Calculated properties

Cs<sub>2</sub>U<sub>2</sub>TiS<sub>6</sub> (cesium uranium titanium sulfide) [C2/m, no. 12]
functional: r²SCAN+rVV10
Drude plasma energy ħΩ_p: 0.97 eV
rms band velocity at the Fermi level: 2.00 ×10⁵ m/s
ρ<sub>0</sub> × λ: 112 ×10⁻¹⁶ Ω m²
lowest free-carrier plasma energy: 0.09 eV
maximum plasma energy ħω_p: 1.48 eV
ρλ along the most favorable axis: 49.8 ×10⁻¹⁶ Ω m²

Rh2NiGe [Fmmm]
functional: DFT-r2SCAN
Drude plasma energy ħΩ_p: 3.41 eV
rms band velocity at the Fermi level: 2.75 ×10⁵ m/s
ρ<sub>0</sub> × λ: 12.9 ×10⁻¹⁶ Ω m²
lowest free-carrier plasma energy: 3.05 eV
maximum plasma energy ħω_p: 3.79 eV
ρλ along the most favorable axis: 10.7 ×10⁻¹⁶ Ω m²

CsCl-type GdCd [Pm-3m, no. 221]
functional: DFT-r2SCAN
Drude plasma energy ħΩ_p: 4.11 eV
rms band velocity at the Fermi level: 5.56 ×10⁵ m/s
ρ<sub>0</sub> × λ: 17.5 ×10⁻¹⁶ Ω m²
degree of spin polarization of the current: -47 %

Y<sub>5</sub>Bi<sub>4</sub>Te (yttrium bismuth telluride) [I4/m, no. 87]
functional: r²SCAN+rVV10
Drude plasma energy ħΩ_p: 3.11 eV
rms band velocity at the Fermi level: 7.08 ×10⁵ m/s
ρ<sub>0</sub> × λ: 36.5 ×10⁻¹⁶ Ω m²
lowest free-carrier plasma energy: 3.08 eV
maximum plasma energy ħω_p: 3.16 eV
ρλ along the most favorable axis: 34.7 ×10⁻¹⁶ Ω m²